Calculated properties

RPBE gives wurtzite ZnO ((0001)-plane biaxial strain: -1%) an energy relative to the unstrained cell of 1.813 meV/atom and a mean in-plane stress, positive in tension of -2.092 GPa. PET-MAD-S 1.6 (machine-learned potential) predicts that rock-salt HfN (Fm-3m) (+2.4% biaxial strain in the (110) plane) has an energy relative to the unstrained cell of 17.39 meV/atom and a mean in-plane stress, positive in tension of 9.709 GPa. GGA-PBEsol gives KLiTe (P4/nmm) (+1% uniaxial strain along [001]) an energy relative to the unstrained cell of 0.131 meV/atom and a uniaxial stress, positive in tension of 0.231 GPa. GGA-PBEsol predicts that delafossite CuGaO2 ((0001)-plane biaxial strain: +2.4%) has an energy relative to the unstrained cell of 9.991 meV/atom and a mean in-plane stress, positive in tension of 6.152 GPa. r²SCAN gives AlB2N2P (P3m1) (-2% biaxial strain in the (0001) plane) an energy relative to the unstrained cell of 12.24 meV/atom and a mean in-plane stress, positive in tension of -10.22 GPa. PET-OMat-S+D3(BJ) (machine-learned potential) predicts that half-Heusler LiZnAs (F-43m) (-2% biaxial strain in the (001) plane) has an energy relative to the unstrained cell of 5.361 meV/atom and a mean in-plane stress, positive in tension of -2.705 GPa. r²SCAN predicts that zinc-blende BN (-3% [110] uniaxial strain) has an energy relative to the unstrained cell of 16.78 meV/atom and a uniaxial stress, positive in tension of -30.64 GPa. SevenNet-l3i5+D3(BJ) (machine-learned potential) gives ordered In0.5Ga0.5N (P-4m2, #115) ((110)-plane biaxial strain: +1%) an energy relative to the unstrained cell of 1.347 meV/atom and a mean in-plane stress, positive in tension of 1.583 GPa. WC gives MgGeN2 (P3m1, #156) ((0001)-plane biaxial strain: +1.6%) an energy relative to the unstrained cell of 5.323 meV/atom and a mean in-plane stress, positive in tension of 4.691 GPa. r2SCAN+rVV10 predicts that LiZnP (F-43m) (-2.25% uniaxial strain along [111], other dimensions held) has an energy relative to the unstrained cell of 3.976 meV/atom and a uniaxial stress, positive in tension of -3.708 GPa. LDA predicts that wurtzite ZnS (P63mc) (+1% biaxial strain in the (0001) plane) has an energy relative to the unstrained cell of 1.756 meV/atom and a mean in-plane stress, positive in tension of 1.665 GPa. EAM (force field) gives fcc Ag ((001)-plane biaxial strain: -0.75%) an energy relative to the unstrained cell of 0.492 meV/atom and a mean in-plane stress, positive in tension of -0.629 GPa.